Within rev-vdW-DF2, NH2* → NH* + H* over Mo(321) with a NH precoverage of 14.4 per nm² (supercell area of 1.11 nm²) (remark: the barrier may be too high, as the path starts above the reactants' lowest state; the layer rearranges into a higher form than its reference, and a lower one may exist; the search may have missed a lower arrangement of the layer) is found to have a length of the breaking N-H bond in the transition state of 1.24 Å, a TS imaginary mode frequency with a frozen slab (absolute value) of 961 cm-1, a net QTAIM charge on the adsorbate in the transition state of -0.68 e and a zero-point energy contribution to the forward activation barrier of -0.16 eV.